formula	symmetry	case	method	remark	result
TaMoCo6	P-6m2, no. 187	-	LDA	-	average DOS within approximately ±0.2 eV of the Fermi level 0.938 states/eV per atom
L12 TiZn3	Pm-3m, no. 221	+2% [110] uniaxial strain	WC	-	average DOS within approximately ±0.2 eV of the Fermi level 0.728 states/eV per atom; average v_F 3.605 10⁵ m/s
GdRu2	Fd-3m, no. 227	-	GGA-PBEsol	not the ground state; doubtful: the average over energy may be far from the value at the Fermi level itself, and can even change the other way	average DOS within approximately ±0.2 eV of the Fermi level 1.204 states/eV per atom
Hf6BSnSi	P-6	on the lattice of Ti6BSnSi	revPBE	-	average DOS within approximately ±0.2 eV of the Fermi level 0.547 states/eV per atom
Mn3SeTe2	Imm2	-	GGA-PBEsol	-	average DOS within approximately ±0.2 eV of the Fermi level 0.527 states/eV per atom; electron spin polarization in an energy window around E_F -43.28 %; largest local spin magnetic moment μ_spin 4.275 μ_B
LiFeSi2	Cmcm	-	GGA-PBE	-	average DOS within approximately ±0.2 eV of the Fermi level 0.531 states/eV per atom
WCo2	P-3m1, no. 164	-	r²SCAN	-	average DOS within approximately ±0.2 eV of the Fermi level 0.793 states/eV per atom; average v_F 3.380 10⁵ m/s; electron spin polarization in an energy window around E_F -51.86 %; largest local spin magnetic moment μ_spin 1.650 μ_B
WMoIrPt	Pmm2, no. 25	-2% [001] uniaxial strain	GGA-PBE	-	average DOS within approximately ±0.2 eV of the Fermi level 0.530 states/eV per atom; average v_F 5.095 10⁵ m/s; σ (uniaxial, tension positive) -10.10 GPa